DFT results

AM05 gives monoclinic ordered TiSi0.875Ge0.125 in P2/m, monoclinic (uniaxial ε_[100] = +2.4%, ε⊥ = 0) a calculated electronic band gap of 0.00 eV.

GW (G0W0@PBE) predicts that rhombohedral ZnMgGe2O6 in R3, rhombohedral (biaxially strained by +2% in the (0001) plane) has a calculated electronic band gap of 4.62 eV.

DFT-PBE predicts that tetragonal Zn2NiPd in P4/mmm, tetragonal (uniaxial ε_[110] = +1.6%, ε⊥ = 0) has a calculated electronic band gap of 0.00 eV.

DFT-PBEsol predicts that monoclinic AlGa3N2P2 in Cm, monoclinic (shear strain of +0.75% between the [010] and [100] directions) has a calculated electronic band gap of 0.00 eV.

DFT-PBEsol predicts that tetragonal ordered Hf0.5Zr0.5O2 in P-4m2, tetragonal has a calculated electronic band gap of 4.25 eV.

hybrid DFT (HSE06) predicts that Pb2CdSeTe2 in P3m1 (at 3 GPa) has a calculated electronic band gap of 0.41 eV.

DFT (r2SCAN) predicts that tetragonal aluminum tantalate (AlTaO4) in I-4m2, tetragonal has a calculated electronic band gap of 2.73 eV.

DFT-PBE predicts that cubic NbTaRb2O6 in Fm-3m, cubic (P = 2.5 GPa) has a calculated electronic band gap of 1.87 eV.